First-principles data

Task: estimate the r²SCAN+rVV10 result for Th₃Bi₄ intermetallic in I4̄3d.
Answer: mean phonon frequency (Th) 84 cm-1 and mean phonon frequency (Bi) 87 cm-1